- NiCdZnSn (P3m1), (11-20) surface, 4.2 Å film: DFT (PBEsol) work function φ 4.31 eV